Calculations on InGa3BBi5 (space group R3m) with rMS-RPBEl yield a formation enthalpy of 0.3 eV atom⁻¹. Calculations on tetragonal Ba₂ScNaO₄ (space group #123) with LDA yield an effective mass of electrons of 0.42 m_e. Calculations on rhombohedral AlBP₂ (space group #160) with PET-OMat-S (machine-learned potential) yield a min. optical phonon freq. at Γ (imag. as negative) of 142.6 cm⁻¹, a mean κ_lat (T = 300 K) of 61.96 W m-1 K-1, a phonon thermal conductivity perpendicular to the c-axis at room temperature of 59.22 W m-1 K-1, a lattice thermal conductivity parallel to c (300 K) of 67.44 W m-1 K-1 and an average κ_L at room temperature (isotopically pure) of 62.70 W m-1 K-1. With WC, we obtain for Heusler MnPd₂In (biaxially strained by +0.75% in the (001) plane) a D(E) averaged from about 0.2 eV below to about 0.2 eV above E_F of 0.484 states/eV per atom, a mean carrier speed at the Fermi energy of 6.993 10⁵ m/s, a near-E_F spin polarization of -22.32 % and a maximum local spin moment of 3.971 μ_B. In experiments on unstrained MnPd2In (cubic, Fm-3m), the ordered moment is 4.3 μB (for Mn, 4.2 K). With r2SCAN+D3(BJ)-ATM, we obtain for orthorhombic Cu₂In (space group #63) ((001) biaxial strain, ε_∥ = +1.5%, ε_⊥ = 0) a D(E) averaged from about 0.2 eV below to about 0.2 eV above E_F of 0.269 states/eV per atom, an energy relative to the unstrained structure of 3.847 meV/atom and an avg. in-plane stress (+ = tension) of 2.668 GPa. With TASK, we obtain for RbMgCsF4 (space group I4mm) a calculated smallest valence-to-conduction band gap at the same k-point of 9.882 eV. With PBEsol, we obtain for tetragonal Nb₃Pd₂ (space group #139) (remark: without LO-TO splitting) an ω_max(Γ) of 238 cm⁻¹. With PBE0, we obtain for cubic MnZrF₆ (biaxially strained by -0.5% in the (001) plane) a calculated energy band gap of 6.4 eV.